With ωB97M(2) with measured sublimation enthalpies and rev-vdW-DF2's formation energy of the solid, we obtain for the reaction TiF4(g) + 6 SiH3Cl(g) → TiSi2(s) + SiF4(g) + 3 SiCl2(g) + 9 H2(g) (remark: the same calculation in ωB97M-V missed its lab check) a reaction enthalpy at 298 K of 2.09 eV.
Calculations on the reaction Ru(dmbd)(CO)3(g) + 2 CH3CH2OH(g) → Ru(s) + 2 CH3CHO(g) + 2 CH3CCH(g) + 3 HCHO(g) (dmbd: 2,3-dimethylbutadiene) with CCSD(T) with measured sublimation enthalpies yield a reaction enthalpy at 298 K of 6.80 eV.
With ωB97M(2) with measured sublimation enthalpies, we obtain for the reaction Ir(hfac)(CO)2(g) + 5/4 N2H4(g) → Ir(s) + CF3CHO(g) + 2 HCN(g) + 3 CO(g) + 1/4 N2(g) + 3 HF(g) (hfac: hexafluoroacetylacetonate) (remark: the same calculation in ωB97M-V missed its lab check) a reaction enthalpy at 298 K of 1.81 eV.